First-principles data

compound & system & functional & result \\
\hline
third transition state in the aqueous cleavage of the Si-N bond of SiF3-N(SiH3)2 (a cluster model of silicon nitride) by water & 3 further explicit waters, in pure water, associative path; at this point: Si-N breaks & ωB97M-V/SMD//B3LYP-D4 & Si-N WBO (bond to leaving group) 0.26; IAO partial charge of the central Si 2.03 e; net atomic charge of the leaving N from IAO population analysis -1.13 e \\
first transition state in the aqueous cleavage of the Si-N bond of Si(NH2)-NH at a corner of the cage Si4(NH)6, whose other corners bear H (a cluster model of silicon nitride) by acid hydrolysis with H3O⁺ & 3 further explicit waters, etchant at 1 mol/L, associative path; at this point: Si-O forms & ωB97M-V/SMD//B3LYP-D4 & Si-N WBO (bond to leaving group) 0.51; IAO partial charge of the central Si 1.73 e; net atomic charge of the leaving N from IAO population analysis -0.95 e; Wiberg bond index (WBI) for the incipient Si–O bond 0.13 \\
second transition structure along the aqueous pathway for H3O⁺-assisted Si–N scission by HF in SiCN modeled as a Si(NH2)3-NHSi(CH3)3 cluster & 3 further explicit waters, etchant at 1 mol/L, its parts already together, associative path; at this point: Si-O forms & ωB97M-V/SMD//B3LYP-D4 & Si-N WBO (bond to leaving group) 0.72; IAO partial charge of the central Si 1.76 e; net atomic charge of the leaving N from IAO population analysis -1.14 e; Wiberg bond index (WBI) for the incipient Si–O bond 0.10 \\
the first transition state in the aqueous cleavage of the Si-N bond of Si(NHSiH3)2F-NHSiH3 (a cluster model of silicon nitride) by water & 3 further explicit waters, in pure water, associative path; at this point: Si-O forms & ωB97M-V/SMD//B3LYP-D4 & Si-N WBO (bond to leaving group) 0.79; IAO partial charge of the central Si 1.83 e; net atomic charge of the leaving N from IAO population analysis -1.19 e; Wiberg bond index (WBI) for the incipient Si–O bond 0.10 \\
the second intermediate in the aqueous cleavage of the Si-N bond of Si(NH2)3-NHSiH3 (a cluster model of silicon nitride) by water (helped by H2SO4) & 3 further explicit waters, etchant at 1 mol/L, its parts already together, associative path; at this point: adduct & ωB97M-V/SMD//B3LYP-D4 & Si-N WBO (bond to leaving group) 0.78; IAO partial charge of the central Si 1.74 e; net atomic charge of the leaving N from IAO population analysis -1.18 e; Si–O Wiberg index for the newly created bond 0.71 \\
transition state 2 for aqueous-phase rupture of the Si–N bond by H₂O with H3PO4 assistance in a Si(NH2)3-NHSiH3 cluster representing silicon nitride & 3 further explicit waters, etchant at 1 mol/L, associative path; at this point: H transfer & ωB97M-V/SMD//B3LYP-D4 & Si-N WBO (bond to leaving group) 0.76; IAO partial charge of the central Si 1.72 e; net atomic charge of the leaving N from IAO population analysis -1.18 e \\
second transition state in the aqueous cleavage of the Si-N bond of Si(OH)3-NH2 (a cluster model of silicon nitride) by acid hydrolysis with H3O⁺ & no further explicit waters, etchant at 1 mol/L, associative path; at this point: Si-N breaks and H transfer & ωB97M-V/SMD//B3LYP-D4 & Si-N WBO (bond to leaving group) 0.07; IAO partial charge of the central Si 1.98 e; net atomic charge of the leaving N from IAO population analysis -0.86 e \\
Si(OH)F2–NHSiH3 in an aqueous environment & initial state, bond at the dash not yet attacked & ωB97M-V/SMD//B3LYP-D4 & Si-N WBO (bond to leaving group) 0.83; IAO partial charge of the central Si 2.03 e; net atomic charge of the leaving N from IAO population analysis -1.22 e; HOMO level -10.361 eV; LUMO energy (may be a diffuse state) 0.695 eV \\
fifth transition state in the aqueous cleavage of the Si-N bond of Si(NH2)2F-NHSiH3 (a cluster model of silicon nitride) by water (helped by NH4⁺) & 3 further explicit waters, etchant at 1 mol/L, associative path; at this point: Si-O forms and H transfer & ωB97M-V/SMD//B3LYP-D4 & Si-N WBO (bond to leaving group) 0.72; IAO partial charge of the central Si 1.84 e; net atomic charge of the leaving N from IAO population analysis -1.21 e; Wiberg bond index (WBI) for the incipient Si–O bond 0.14 \\
third transition state in the aqueous cleavage of the Si-N bond of SiF2-NH in the ring SiF2NH(SiH2NH)2 (a cluster model of silicon nitride) by HF with H3O⁺ & 3 further explicit waters, etchant at 1 mol/L, its parts already together, associative path; at this point: Si-N breaks & ωB97M-V/SMD//B3LYP-D4 & Si-N WBO (bond to leaving group) 0.14; IAO partial charge of the central Si 2.03 e; net atomic charge of the leaving N from IAO population analysis -1.00 e \\
second transition state for cleavage of the Si-N bond in the silicon nitride cluster model Si(NH2)F2-NH2 by aqueous HF2⁻ & 3 further explicit waters, etchant at 1 mol/L, associative path; at this point: 2 H transfers & ωB97M-V/SMD//B3LYP-D4 & Si-N WBO (bond to leaving group) 0.64; IAO partial charge of the central Si 1.93 e; net atomic charge of the leaving N from IAO population analysis -0.94 e \\
the eighth intermediate in the aqueous cleavage of the Si-N bond of Si(NH2)3-NHSi(OH)3 (a cluster model of silicon nitride) by water (helped by H3PO4) & 3 further explicit waters, etchant at 1 mol/L, associative path; at this point: adduct & ωB97M-V/SMD//B3LYP-D4 & Si-N WBO (bond to leaving group) 0.56; IAO partial charge of the central Si 1.76 e; net atomic charge of the leaving N from IAO population analysis -1.00 e; Si–O Wiberg index for the newly created bond 0.79 \\
third activated complex formed as the OH⁻ ion breaks the Si–N bond of Si(NHSiH3)(NH2)2-NH2 (a cluster mimicking silicon nitride) in aqueous solution & 3 further explicit waters, etchant at 1 mol/L, associative path; at this point: Si-N breaks & ωB97M-V/SMD//B3LYP-D4 & Si-N WBO (bond to leaving group) 0.20; IAO partial charge of the central Si 1.74 e; net atomic charge of the leaving N from IAO population analysis -0.81 e \\
first transition state in the aqueous cleavage of the Si-N bond of Si(NH2)2(OH)-NHSiH3 (a cluster model of silicon nitride) by HF with H3O⁺ & 3 further explicit waters, etchant at 1 mol/L, its parts already together, associative path; at this point: Si-F forms and H transfer & ωB97M-V/SMD//B3LYP-D4 & Si-N WBO (bond to leaving group) 0.83; IAO partial charge of the central Si 1.82 e; net atomic charge of the leaving N from IAO population analysis -1.19 e; Wiberg bond index (WBI) for the incipient Si–F bond 0.08 \\
fifth transition state in the aqueous cleavage of the Si-N bond of Si(NH2)F2-NHSiH3 (a cluster model of silicon nitride) by H3PO4 & 3 further explicit waters, etchant at 1 mol/L, associative path; at this point: Si-N breaks & ωB97M-V/SMD//B3LYP-D4 & Si-N WBO (bond to leaving group) 0.06; IAO partial charge of the central Si 1.96 e; net atomic charge of the leaving N from IAO population analysis -1.02 e \\
third intermediate in the aqueous cleavage of the Si-N bond of Si(NH2)2(OH)-N(SiH3)2 (a cluster model of silicon nitride) by acid hydrolysis with H3O⁺ & 3 further explicit waters, etchant at 1 mol/L, associative path; at this point: adduct & ωB97M-V/SMD//B3LYP-D4 & Si-N WBO (bond to leaving group) 0.63; IAO partial charge of the central Si 1.75 e; net atomic charge of the leaving N from IAO population analysis -1.33 e \\
transition state 2 for aqueous-phase rupture of the Si–N bond by H₂O with NH3 assistance in a Si(NHSiH3)2(OH)-NHSiH3 cluster representing silicon nitride & 3 further explicit waters, etchant at 1 mol/L, associative path; at this point: H transfer & ωB97M-V/SMD//B3LYP-D4 & Si-N WBO (bond to leaving group) 0.73; IAO partial charge of the central Si 1.73 e; net atomic charge of the leaving N from IAO population analysis -1.17 e \\
intermediate in the aqueous cleavage of the Si-N bond of Si(OH)3-NHSi(OH)3 (a cluster model of silicon nitride) by HF with H3O⁺ & 3 further explicit waters, etchant at 1 mol/L, its parts already together, associative path; at this point: adduct & ωB97M-V/SMD//B3LYP-D4 & Si-N WBO (bond to leaving group) 0.40; IAO partial charge of the central Si 1.92 e; net atomic charge of the leaving N from IAO population analysis -0.96 e; Si–F Wiberg index for the newly created bond 0.54 \\
the first transition state in the aqueous cleavage of the Si-N bond of Si(NHSiH3)(NH2)2-NHSiH3 (a cluster model of silicon nitride) by F⁻ & 3 further explicit waters, etchant at 1 mol/L, associative path; at this point: Si-F forms & ωB97M-V/SMD//B3LYP-D4 & Si-N WBO (bond to leaving group) 0.67; IAO partial charge of the central Si 1.72 e; net atomic charge of the leaving N from IAO population analysis -1.19 e; Wiberg bond index (WBI) for the incipient Si–F bond 0.20 \\
second transition state in the aqueous cleavage of the Si-N bond of SiF2-NH in the ring SiF2NH(SiH2NH)2 (a cluster model of silicon nitride) by HF with H3O⁺ & 3 further explicit waters, etchant at 1 mol/L, its parts already together, associative path; at this point: 2 H transfers & ωB97M-V/SMD//B3LYP-D4 & Si-N WBO (bond to leaving group) 0.59; IAO partial charge of the central Si 1.95 e; net atomic charge of the leaving N from IAO population analysis -1.08 e \\
transition state 2 for aqueous-phase rupture of the Si–N bond by H₂O with NH3 assistance in a SiF3-N(SiH3)2 cluster representing silicon nitride & 3 further explicit waters, etchant at 1 mol/L, associative path; at this point: 2 H transfers & ωB97M-V/SMD//B3LYP-D4 & Si-N WBO (bond to leaving group) 0.73; IAO partial charge of the central Si 1.97 e; net atomic charge of the leaving N from IAO population analysis -1.33 e \\
the first transition state in the aqueous cleavage of the Si-N bond of Si(OH)3-NH2 (a cluster model of silicon nitride) by H3PO4 & 4 further explicit waters, etchant at 1 mol/L, associative path; at this point: Si-O forms & ωB97M-V/SMD//B3LYP-D4 & Si-N WBO (bond to leaving group) 0.54; IAO partial charge of the central Si 1.92 e; net atomic charge of the leaving N from IAO population analysis -0.78 e; Wiberg bond index (WBI) for the incipient Si–O bond 0.07 \\
fourth intermediate in the aqueous cleavage of the Si-N bond of Si(NH2)F2-NHSiH3 (a cluster model of silicon nitride) by H3PO4 & 3 further explicit waters, etchant at 1 mol/L, associative path; at this point: adduct & ωB97M-V/SMD//B3LYP-D4 & Si-N WBO (bond to leaving group) 0.45; IAO partial charge of the central Si 1.88 e; net atomic charge of the leaving N from IAO population analysis -0.92 e \\
third transition state in the aqueous cleavage of the Si-N bond of Si(NHSiH3)2F-NHSiH3 (a cluster model of silicon nitride) by water (helped by F⁻) & 3 further explicit waters, etchant at 1 mol/L, associative path; at this point: Si-N breaks & ωB97M-V/SMD//B3LYP-D4 & Si-N WBO (bond to leaving group) 0.19; IAO partial charge of the central Si 1.83 e; net atomic charge of the leaving N from IAO population analysis -0.99 e \\
second transition state in the aqueous cleavage of the Si-N bond of Si(NHSiH3)3-NH2 (a cluster model of silicon nitride) by HF with acetic acid & 3 further explicit waters, etchant at 1 mol/L, its parts already together, associative path; at this point: Si-N breaks & ωB97M-V/SMD//B3LYP-D4 & Si-N WBO (bond to leaving group) 0.13; IAO partial charge of the central Si 1.81 e; net atomic charge of the leaving N from IAO population analysis -0.83 e \\
fourth intermediate in the aqueous cleavage of the Si-N bond of Si(NH2)2F-N(SiH3)2 (a cluster model of silicon nitride) by water (helped by H3PO4) & 3 further explicit waters, etchant at 1 mol/L, associative path; at this point: adduct & ωB97M-V/SMD//B3LYP-D4 & Si-N WBO (bond to leaving group) 0.63; IAO partial charge of the central Si 1.79 e; net atomic charge of the leaving N from IAO population analysis -1.33 e \\
first transition state of Si-N bond breaking in the aqueous etching of SiCN by H3PO4 (modeled with the Si(CH3)2(NH2)-NHSiH3 cluster) & 3 further explicit waters, etchant at 1 mol/L, associative path; at this point: Si-O forms & ωB97M-V/SMD//B3LYP-D4 & Si-N WBO (bond to leaving group) 0.79; IAO partial charge of the central Si 1.57 e; net atomic charge of the leaving N from IAO population analysis -1.15 e; Wiberg bond index (WBI) for the incipient Si–O bond 0.16 \\
fourth intermediate in the aqueous cleavage of the Si-N bond of SiF3-N(SiH3)2 (a cluster model of silicon nitride) by HF with acetic acid & 3 further explicit waters, etchant at 1 mol/L, its parts already together, associative path; at this point: adduct & ωB97M-V/SMD//B3LYP-D4 & Si-N WBO (bond to leaving group) 0.40; IAO partial charge of the central Si 1.95 e; net atomic charge of the leaving N from IAO population analysis -1.09 e; Si–O Wiberg index for the newly created bond 0.55 \\